DFT results

We ran PBEsol on tetragonal K2CuFeH6 in No. 123 and found that its energy of formation is -0.1 eV/atom.
When LiAlBr4 in P-4m2 is calculated with r2SCAN+rVV10, the energy of formation is -1.3 eV/atom.
When rhombohedral CrCdTe2 in No. 160 is calculated with PBEsol (remark: doubtful: it includes the strain energy of another functional's geometry), the energy of formation is 0.0 eV/atom.
We ran PBE+U on rhombohedral Cu7NiO8 in No. 166 and found that its energy of formation is -0.9 eV/atom.